First-principles data

r2SCAN meta-GGA run on SnAl4Ga3Ba2 (P-4m2) finished: CIE L* = 82, color coordinate a* = -1, b* value = -2, chroma in the CIE L*a*b* colour space = 2
r2SCAN meta-GGA run on Ni8TiY3 (R3m) finished: CIE L* = 83, color coordinate a* = 2, b* value = 6, chroma in the CIE L*a*b* colour space = 6
r2SCAN meta-GGA run on Mg3Ga9Al2 (Immm) finished: CIE L* = 91, color coordinate a* = -1, b* value = 0.00, chroma in the CIE L*a*b* colour space = 1
r²SCAN+rVV10 run on InSn2Sb (I-42d) finished: CIE L* = 73, color coordinate a* = 0.00, b* value = 0.00, chroma in the CIE L*a*b* colour space = 0.00
r2SCAN meta-GGA run on InHf2ScC (P4/mmm) finished: CIE L* = 75, color coordinate a* = -2, b* value = -6, chroma in the CIE L*a*b* colour space = 7
r2SCAN meta-GGA run on Sc3SiTe2 (C2/m) finished: CIE L* = 68, color coordinate a* = 3, b* value = 2, chroma in the CIE L*a*b* colour space = 4
r2SCAN meta-GGA run on Pt2PdRh (P4/mmm) finished: CIE L* = 90, color coordinate a* = -1, b* value = 3, chroma in the CIE L*a*b* colour space = 3
r2SCAN meta-GGA run on YAu4In3 (R-3m) finished: CIE L* = 85, color coordinate a* = 1, b* value = -1, chroma in the CIE L*a*b* colour space = 1
r2SCAN meta-GGA run on Sr3In4 (Immm) finished: CIE L* = 80, color coordinate a* = -1, b* value = 7, chroma in the CIE L*a*b* colour space = 7
r2SCAN meta-GGA run on IrY6Si2 (P-62m) finished: CIE L* = 69, color coordinate a* = 2, b* value = -4, chroma in the CIE L*a*b* colour space = 4
r2SCAN meta-GGA run on HfNi3Pt4 (I4/mmm) finished: CIE L* = 79, color coordinate a* = 0.00, b* value = -2, chroma in the CIE L*a*b* colour space = 2
r2SCAN meta-GGA run on Al15Au3Cu2La5 (I4mm) finished: CIE L* = 80, color coordinate a* = 1, b* value = 2, chroma in the CIE L*a*b* colour space = 2
r2SCAN meta-GGA run on Mg2Pt2ZnSi (Ibam) finished: CIE L* = 85, color coordinate a* = 1, b* value = 3, chroma in the CIE L*a*b* colour space = 3
r2SCAN meta-GGA run on Al2Mg15La2 (R-3m) finished: CIE L* = 89, color coordinate a* = 1, b* value = 2, chroma in the CIE L*a*b* colour space = 2
r2SCAN meta-GGA run on Y8CuSe7 (Fm-3m) finished: CIE L* = 62, color coordinate a* = 15, b* value = 17, chroma in the CIE L*a*b* colour space = 22
r2SCAN meta-GGA run on Sn3Ga4Au4 (Immm) finished: CIE L* = 91, color coordinate a* = 1, b* value = 0.00, chroma in the CIE L*a*b* colour space = 1